crystal & space group & system & method & remark & result \\
\hline
Ga$_{3}$Al$_{2}$N$_{2}$As$_{3}$ & I$\bar{4}$m2 & - & PET-MAD-S 1.6 (machine-learned potential) & - & Hill-averaged shear modulus G$_{H}$ 56.49 GPa; Young's modulus E in the Hill approximation 142.3 GPa; stiffness matrix element C11 182.6 GPa; stiffness matrix element C12 44.21 GPa; stiffness matrix element C13 72.24 GPa; stiffness matrix element C33 146.3 GPa \\
Sc$_{6}$NiRu$_{2}$Ir$_{3}$ & C2/m & +3% uniaxial strain along [010] & r²SCAN & - & min. optical phonon freq. at Γ (imag. as negative) 104.8 cm⁻¹ \\
CdGe4Te5 & I4/mmm & - & PBEsol & - & heat of formation -0.13 eV/atom \\
Cd$_{3}$HgZn$_{2}$Se$_{6}$ & Cm & - & PET-OMat-S (machine-learned potential) & - & Hill-averaged shear modulus G$_{H}$ 18.00 GPa; Young's modulus E in the Hill approximation 47.82 GPa; highest Γ-point phonon frequency of the simulation cell 199.4 cm⁻¹; Poisson's ratio (Voigt–Reuss–Hill average) 0.328; longitudinal sound velocity v$_{l}$ (polycrystalline) 3.517 km/s; polycrystalline shear wave velocity 1.779 km/s \\
Te4Sb3AsBr4 & Cm & - & r2SCAN+D3(BJ) & - & heat of formation -0.43 eV/atom \\
Mg2PdGa3 & Pmm2 & - & WC & doubtful: it includes the strain energy of another functional's geometry & heat of formation -0.36 eV/atom \\
YAgZn & P$\bar{6}$m2 & on the lattice of YAgAl & HSEsol+SOC & - & computed band gap 0.00 eV \\
Si$_{3}$Sn & C2/m & - & r²SCAN & without LO-TO splitting & top zone-centre optical mode 476 cm⁻¹ \\